Formula; Space group; System; Method; Ionization potential [eV]
ditellurium pentoxide (Te2O5); P21; (001) facet; r2SCAN+rVV10; 7.37